F6 Li1 Nb1 [R-3], negative charge carriers (e⁻) by r2SCAN+SOC (remark: The electrons are so heavy that they may hop rather than move in bands, which the calculation assumes) -> absolute Seebeck coefficient S(T = 600 K) at doping level N = 1e+18 cm⁻³ -901 μV K⁻¹, absolute Seebeck coefficient S(T = 600 K) at doping level N = 1e+19 cm⁻³ -703 μV K⁻¹, absolute Seebeck coefficient S(T = 600 K) at doping level N = 1e+20 cm⁻³ -504 μV K⁻¹, absolute Seebeck coefficient S(T = 600 K) at doping level N = 1e+21 cm⁻³ -305 μV K⁻¹